[ωB97X-D3(BJ)] the gas-phase addition W((CH3)3CN)2(N(CH3)2)2 + CH3OH → W((CH3)3CNH)((CH3)3CN)(N(CH3)2)2(CH3O): entropy of the singlet transition state relative to the separated reactants at 298 K and 1 bar = -201.6 J/(mol K), ΔZPVE from the separated reactants to the singlet TS = -1.0 kJ mol⁻¹
[ωB97X-D3(BJ)] addition WOF4(g) + H2S(g) → W(OH)(SH)F4(g): entropy of the singlet transition state relative to the separated reactants at 298 K and 1 bar = -143.7 J/(mol K), ΔZPVE from the separated reactants to the singlet TS = 0.0 kJ mol⁻¹
[ωB97X-D3(BJ)] gas-phase abstraction Rh(C2H4)2(acac) + Br → Rh(CH3C(O)CHC(CH2)O)(C2H4)2 + HBr, acac: acetylacetonate: entropy of the doublet transition state relative to the separated reactants at 298 K and 1 bar = -111.1 J/(mol K), ΔZPVE from the separated reactants to the doublet TS = -19.7 kJ mol⁻¹
[ωB97X-D3(BJ)] the gas-phase ligand exchange RuCl4 + SiH2Cl2 → RuHCl3 + SiHCl3 (remark: a ground state's spin is unsure): entropy of the singlet transition state relative to the separated reactants at 298 K and 1 bar = -174.0 J/(mol K), ΔZPVE from the separated reactants to the singlet TS = 5.2 kJ mol⁻¹
[ωB97X-D3(BJ)] formation of Sn(CH2)(CH3)3 and HCl from Sn(CH3)4 and a free Cl atom via gas-phase abstraction: entropy of the doublet transition state relative to the separated reactants at 298 K and 1 bar = -101.7 J/(mol K), ΔZPVE from the separated reactants to the doublet TS = -17.7 kJ mol⁻¹